Computed values

A magnesium-on-aluminum substitution paired with a lithium-on-aluminum substitution (Mg_Al–Li_Al) in aluminum nitride (charge 0, spin 3/2, about Cs symmetry, nucleus: N with 3 Al at 1.86 to 1.87 Å and 1 Li at 2.03 Å, 3.08 Å from the atom with the most spin) was studied in r2SCAN on HSE06 geometries, where its quadrupole coupling eQVzz/h of ¹⁴N equals 1.01 MHz and its net spin on the atom (in its Voronoi cell) equals 0.234 electrons.